Task: estimate the GGA-PBEsol result for O3 Sr1 Ti1 [#74].
Answer: absorption edge at α = 10 μm⁻¹ 2.596 eV, n(589 nm) 2.911, 589 nm extinction coefficient 0.029 and n(193 nm) 1.924
As measured, O3 Sr1 Ti1 (Pm-3m) has a refractive index of 2.417 (at 580 nm).

Q: What does HSE give for Fr4CaP2 [R-3m]?
A: The atomic volume is 53.4 Å³/atom.

Task: estimate the vdW-DF2 result for Co6 Mo1 Ti1 [#225].
Answer: bulk modulus B_0 204 GPa

Task: estimate the optB88-vdW result for 1T-NbTe2 [#164] (under uniaxial strain of -2.4% in the [11-20] direction).
Answer: average DOS within approximately ±0.2 eV of the Fermi level 0.700 states/eV per atom, average v_F 4.084 10⁵ m/s, energy difference ΔE with respect to the unstrained lattice 4.401 meV per atom and tension-positive uniaxial stress -2.104 GPa

Q: What does HSE give for Bi3 Hg4 K1 [#123]?
A: The average DOS within approximately ±0.2 eV of the Fermi level is 0.296 states/eV per atom.

Task: estimate the ωB97X result for Mn1 O6 Sr1 W1 [#149].
Answer: maximum site-projected spin moment 2.901 μ_B

Task: estimate the TASK result for Ge2SnS2Te [P-3m1].
Answer: calculated minimum direct energy gap 0.367 eV

Q: What does SevenNet-0 (machine-learned potential) give for As1 F1 O4 Ti1 [#12]?
A: The atomic volume is 14.2 Å³/atom.

Task: estimate the PBEsol+D3 result for C20H10N2 [P-1] (at 1.5 GPa).
Answer: m_h* (harmonic average over directions) 2.215 m0

Task: estimate the DD-r2SCANH result for B1 In2 N5 Sc2 [#160].
Answer: calculated minimum direct energy gap 2.390 eV

Task: estimate the SevenNet-0 (machine-learned potential) result for RuBi2O6 [C2/m] (-1.6% biaxial strain in the (100) plane).
Answer: atomic volume 13.7 Å³/atom

Q: What does GGA-PBEsol give for NbMo2Ni [R-3m] (remark: without LO-TO splitting)?
A: The highest optical phonon frequency at Γ is 252 cm-1.

Task: estimate the GGA-PBEsol result for Ba2CaB6O12 [R-3].
Answer: enthalpy of formation -2.79 eV atom⁻¹

Task: estimate the r²SCAN result for Ni2 Si2 Ta1 [#139].
Answer: enthalpy of formation -0.51 eV atom⁻¹

Task: estimate the MACE-MPA-0 (machine-learned potential) result for Co4 Hf5 Rh1 [#123].
Answer: lowest q = 0 optical phonon frequency ν_opt (minus sign if imaginary) 37.91 cm-1

Task: estimate the HSE06+D3(BJ) result for Bi3 Se4 [#166] (pressurized to 2 GPa).
Answer: calculated band gap E_g 0.00 eV

Q: What does PET-MAD-S 1.6 (machine-learned potential) give for C2 Hf3 Pb1 [#194]?
A: The elastic stiffness c44 is 96.89 GPa, the Poisson's ratio (Voigt–Reuss–Hill average) is 0.222, the polycrystalline longitudinal elastic wave velocity v_l is 4.643 km s⁻¹, the aggregate shear-wave velocity V_S is 2.775 km s⁻¹ and the Θ_D (elastic) is 362.8 K.

Task: estimate the WC result for Au5 Bi2 Co1 In2 [#156] (remark: doubtful).
Answer: average DOS within approximately ±0.2 eV of the Fermi level 0.460 states/eV per atom

Task: estimate the MS2 result for Zn3STe2 [C222] (-2.25% biaxial strain in the (001) plane).
Answer: calculated minimum direct energy gap 0.618 eV

Q: What does PET-OMat-S (machine-learned potential) give for Ba1 Co2 Si1 [#194] (-3.6% (0001) biaxial strain)?
A: The atomic volume is 19.3 Å³/atom.

Task: estimate the PET-MAD-S 1.6 (machine-learned potential) result for O3 Pt1 Sr1 [#194].
Answer: atomic volume 14.1 Å³/atom

Q: What does MACE-MPA-0 (machine-learned potential) give for Co1 Mn2 Ni3 [#156]?
A: The atomic volume is 11.1 Å³/atom.

Task: estimate the HSE result for VWB4 [Pmma].
Answer: Θ_D (elastic) 751.5 K

Q: What does GGA-PBEsol give for Nb4 Ta3 [#139]?
A: The atomic volume is 17.6 Å³/atom.

Task: estimate the GGA-PBEsol result for Cr4 Ta1 W4 [#139] (-2% (001) biaxial strain).
Answer: atomic volume 13.7 Å³/atom

Q: What does SevenNet-0 (machine-learned potential) give for O8 Pb6 Sn1 [#225]?
A: The atomic volume is 18.6 Å³/atom.

Task: estimate the r²SCAN result for In7 Pd3 [#229] (under uniaxial strain of +2.4% in the [001] direction) (remark: doubtful).
Answer: average DOS within approximately ±0.4 eV of the Fermi level 0.277 states/eV per atom

Q: What does MS-B86bl give for rock-salt TaC [Fm-3m] (-3.6% biaxial strain in the (111) plane)?
A: The average DOS within approximately ±0.2 eV of the Fermi level is 0.288 states/eV per atom, the average v_F is 10.13 10⁵ m/s, the energy difference ΔE with respect to the unstrained lattice is 63.04 meV per atom and the mean in-plane stress σ_∥ (positive = tensile) is -26.39 GPa.

Task: estimate the MS-B86bl result for Al3 Cu2 Ni1 Sc3 [#189].
Answer: calculated band gap E_g 0.00 eV

Task: estimate the LAK result for HfTi3O8 [C222].
Answer: calculated minimum direct energy gap 2.828 eV

Task: estimate the TM result for Pb3 S1 Se3 Sn1 [#107] (remark: doubtful: it includes the strain energy of another functional's geometry).
Answer: enthalpy of formation -0.53 eV atom⁻¹

Q: What does TASK give for B5PAs3Sb [R3m] (-1% biaxial strain in the (0001) plane)?
A: The average electron effective mass is 0.29 m0.